Computed values

## β-Si3N4(0001) with 6.0 NH2 and 6.0 NH per nm², Hf atom (in C2H10HfN3; bonded to 3 N, and to 3 N of the surface) of the adsorbed product of the step N-Hf(NH2)(NMe2)2* + NH3 → N-Hf(NH2)2(NMe2)* + HNMe2 (earlier: Hf(NMe2)4 binds at N-H and loses NMe2 as HNMe2, then NH3 replaces the grafted group's NMe2 with NH2, releasing HNMe2), coverage 0.67 per nm²
r²SCAN ΔSCF on r²SCAN+rVV10 geometries results
remark: not checked against measurements; the product may have lower forms; less sure for a transition metal in a compound
Hf 4f7/2 chemical shift ΔE$_B$ relative to Hf with 4 N nearest neighbours in Hf(NMe2)4 vapour: -0.99 eV
initial-state part of the Hf 4f7/2 shift (relative to Hf bonded to 4 N in gaseous Hf(NMe2)4): -0.29 eV
final-state (screening) part of the Hf 4f7/2 shift (relative to Hf bonded to 4 N in gaseous Hf(NMe2)4): -0.70 eV

## GaN(10$\bar{1}$0) (clean surface), Hf atom (in Cl3Hf; bonded to 3 Cl, and to 2 N and Ga of the surface) of the adsorbed product of the step HfCl4 → HfCl3* + Cl*, coverage 1.01 per nm²
PBEsol ΔSCF on r²SCAN+rVV10 geometries results
remark: not checked against measurements; the product may have lower forms; less sure, as electrons probably drifted into a level that the hole pulls down; less sure for a transition metal in a compound
ΔBE(Hf 4f7/2) vs. gas-phase HfCl$_4$ (reference Hf bonded to 4 Cl): -2.16 eV

## α-cristobalite SiO2(101) with 4.9 single silanols per nm², Hf atom (in C6H21HfN3O4Ta; bonded to 3 N and O) of the adsorbed product of the step Ta-O-H* + Hf(NMe2)4 → Ta-O-Hf(NMe2)3* + HNMe2 (earlier: TaCl5 binds at O-H and loses Cl as HCl, then H2O replaces the grafted group's Cl with OH, releasing HCl (four times)), coverage 0.61 per nm²
PBEsol ΔSCF on r²SCAN+rVV10 geometries results
remark: not checked against measurements; the product may have lower forms; less sure for a transition metal in a compound
Hf 4f7/2 chemical shift ΔE$_B$ relative to Hf with 4 N nearest neighbours in Hf(NMe2)4 vapour: 0.39 eV

## hydroxylated m-HfO$_2$($\bar{1}$11) with terminal and bridging OH coverages of 2.3 and 2.3 nm⁻², surface Hf atom (bonded to 6 O, and to O of the adsorbate; 1.8 Å below the adsorbate-free surface's top heavy atom) beside intact adsorbed H2O2, coverage 0.76 per nm²
PBEsol ΔSCF on r²SCAN+rVV10 geometries results
remark: its lab check passed, but had no case like this; less sure for a transition metal in a compound
XPS chemical shift of Hf 4f7/2 from the substrate component: 0.10 eV

## distorted cubic TaN(100) without adsorbates, Hf atom (bonded to 3 N and 5 C, and to N of the surface) of intact adsorbed HfCp(NMe2)3, coverage 0.65 per nm²
r²SCAN ΔSCF on r²SCAN+rVV10 geometries results
remark: not checked against measurements; the thin slab distorts; the surface is metastable, as it has a lower form; the slab is probably too thin, so it may be 0.4 eV off; a bond of the surface opens; less sure for a transition metal in a compound
core-level Hf 4f7/2 binding-energy shift (relative to Hf bonded to 3 N and 5 C in gaseous HfCp(NMe2)3, after adding the adsorbate-free surface's work function): -1.39 eV
initial-state part of the Hf 4f7/2 shift (relative to Hf bonded to 3 N and 5 C in gaseous HfCp(NMe2)3, after adding the adsorbate-free surface's work function): 1.23 eV
final-state (screening) part of the Hf 4f7/2 shift (relative to Hf bonded to 3 N and 5 C in gaseous HfCp(NMe2)3, after adding the adsorbate-free surface's work function): -2.62 eV

## α-Al$_2$O$_3$ (0001) (hydroxylated, bridging OH: 15.3 nm⁻²), Hf atom (bonded to 4 O, and to 3 O of the surface) of intact adsorbed Hf(OMe)4, coverage 0.73 per nm²
PBEsol ΔSCF on r²SCAN+rVV10 geometries results
remark: not checked against measurements; less sure for a transition metal in a compound
core-level Hf 4f7/2 binding-energy shift (relative to Hf bonded to 4 O in gaseous Hf(OMe)4): -1.41 eV

## Si$_{0.5}$Ge$_{0.5}$(100) slab with one Si-bound OH and one Ge-bound H per dimer, alternating between the two sides of the row, Hf atom (in C6H18HfN3; bonded to 3 N, and to O of the surface) of the adsorbed product of the step O-H* + Hf(NMe2)4 → O-Hf(NMe2)3* + HNMe2, coverage 0.82 per nm²
PBEsol ΔSCF on r²SCAN+rVV10 geometries results
remark: not checked against measurements; one random arrangement of the alloy; the product may have lower forms; less sure for a transition metal in a compound
Hf 4f7/2 chemical shift ΔE$_B$ relative to Hf with 4 N nearest neighbours in Hf(NMe2)4 vapour: -0.49 eV

## Al(111) (clean surface), Hf atom (in C6H18HfN3; bonded to 3 N, and to 3 Al of the surface) of the adsorbed product of the step Hf(NMe2)4 → Hf(NMe2)3* + NMe2*, coverage 0.91 per nm²
PBEsol ΔSCF on r²SCAN+rVV10 geometries results
remark: not checked against measurements; the product may have lower forms; less sure for a transition metal in a compound
core-level Hf 4f7/2 binding-energy shift (relative to Hf bonded to 4 N in gaseous Hf(NMe2)4, after adding the adsorbate-free surface's work function): -0.67 eV

## Ru(0001)-(2×2) with 0.25 ML of O in hcp sites, Hf atom (bonded to 10 C and 2 Cl, and to O of the surface) of intact adsorbed HfCp2Cl2, coverage 0.99 per nm²
r²SCAN ΔSCF on r²SCAN+rVV10 geometries results
remark: not checked against measurements; less sure for a transition metal in a compound
core-level Hf 4f7/2 binding-energy shift (relative to Hf bonded to 2 Cl and 10 C in gaseous HfCp2Cl2, after adding the adsorbate-free surface's work function): -0.48 eV
initial-state part of the Hf 4f7/2 shift (relative to Hf bonded to 2 Cl and 10 C in gaseous HfCp2Cl2, after adding the adsorbate-free surface's work function): 1.47 eV
final-state (screening) part of the Hf 4f7/2 shift (relative to Hf bonded to 2 Cl and 10 C in gaseous HfCp2Cl2, after adding the adsorbate-free surface's work function): -1.95 eV

## Si(100)-(2×1):H,OH with one of each on every dimer and all OH along the same edge of the row, Hf atom (bonded to 4 O, and to O of the surface) of intact adsorbed Hf(OMe)4, coverage 0.85 per nm²
r²SCAN ΔSCF on r²SCAN+rVV10 geometries results
remark: not checked against measurements; less sure for a transition metal in a compound
core-level Hf 4f7/2 binding-energy shift (relative to Hf bonded to 4 O in gaseous Hf(OMe)4): -0.55 eV
initial-state part of the Hf 4f7/2 shift (relative to Hf bonded to 4 O in gaseous Hf(OMe)4): 0.63 eV
final-state (screening) part of the Hf 4f7/2 shift (relative to Hf bonded to 4 O in gaseous Hf(OMe)4): -1.18 eV

## Mo(110) slab with a p(2×1) array of O adatoms in threefold-coordinated hollows (½ monolayer), Hf atom (bonded to 4 O, and to 2 O of the surface) of intact adsorbed Hf(OMe)4, coverage 0.89 per nm²
RPBE ΔSCF on r²SCAN+rVV10 geometries results
remark: not checked against measurements; less sure for a transition metal in a compound
core-level Hf 4f7/2 binding-energy shift (relative to Hf bonded to 4 O in gaseous Hf(OMe)4, after adding the adsorbate-free surface's work function): -0.26 eV

## (2×2) phase of fcc-site O on Ir(111) at 1/4 ML coverage, Hf atom (bonded to 3 N and 5 C, and to O of the surface) of intact adsorbed HfCp(NMe2)3, coverage 0.98 per nm²
r²SCAN ΔSCF on r²SCAN+rVV10 geometries results
remark: not checked against measurements; less sure for a transition metal in a compound
core-level Hf 4f7/2 binding-energy shift (relative to Hf bonded to 3 N and 5 C in gaseous HfCp(NMe2)3, after adding the adsorbate-free surface's work function): 0.80 eV
initial-state part of the Hf 4f7/2 shift (relative to Hf bonded to 3 N and 5 C in gaseous HfCp(NMe2)3, after adding the adsorbate-free surface's work function): 2.60 eV
final-state (screening) part of the Hf 4f7/2 shift (relative to Hf bonded to 3 N and 5 C in gaseous HfCp(NMe2)3, after adding the adsorbate-free surface's work function): -1.80 eV